r²SCAN predicts that a (110) film of CrRuIrGa (slab thickness of about 10 Å) (remark: not the ground state) has a N(E) within ~0.2 eV of E<sub>F</sub> of 0.423 states/eV per atom, a spin polarisation near the Fermi level of 21.32 % and a largest atomic spin magnetic moment of 2.915 μ_B.
optB88-vdW predicts that tetragonal Y<sub>3</sub>PdZn<sub>2</sub> (P4/mmm, tetragonal) has a N(E) within ~0.2 eV of E<sub>F</sub> of 0.700 states/eV per atom.